a single P adatom on Cu(111) by RPBE (remark: the same calculation in r2SCAN+rVV10 missed its lab check on barriers) → activation energy for adatom hopping along the easiest direction 0.076 eV
isolated W adatom on a pseudomorphic Ir monolayer on Ru(0001) by r²SCAN+rVV10 (remark: not checked against measurements; the added element's arrangement is assumed) → activation energy for adatom hopping along the easiest direction 0.697 eV
individual W adatom on a one-atom-thick Au overlayer lattice-matched to its W(110) substrate by r²SCAN+rVV10 (remark: not checked against measurements; a lower site may have been missed; the adatom is metastable, as it's lower once it enters or rearranges the surface; functionals disagree on its spin; the added element's arrangement is assumed) → activation energy for adatom hopping along the easiest direction 0.527 eV, barrier for replacement of a surface-layer atom by the adatom (exchange process) 0.291 eV
a single Mo adatom on Mo(110) with Cu in a quarter of its top layer by r²SCAN+rVV10 (remark: not checked against measurements; the added element's arrangement is assumed) → activation energy for adatom hopping along the easiest direction 0.897 eV, barrier for replacement of a surface-layer atom by the adatom (exchange process) 1.130 eV
Ru monomer on Ta(110) with a quarter of the first-layer atoms replaced by Si by DFT (PBEsol) (remark: not checked against measurements; the added element's arrangement is assumed) → activation energy for adatom hopping along the easiest direction 1.524 eV, barrier for replacement of a surface-layer atom by the adatom (exchange process) 0.671 eV